Computed values

Crystal  Space group  Case  Functional  Remark  Result
GaAl₇N₈  Fmm2, No. 42  neutral Al vacancy (V(Al)) (site 2 of 4), 48-atom cell  AM05  doubtful: the moment doesn't fit the electron count, so bands are partly filled on this k-mesh  net spin moment of the cell 1.403 μB; largest spin moment on one atom 0.218 μB
VCoNi₂Si₅  Imm2, No. 44  (100) surface, 5.7 Å film  DFT (LDA)  doubtful: it includes the strain energy of another functional's geometry  surface energy 2.10 J/m2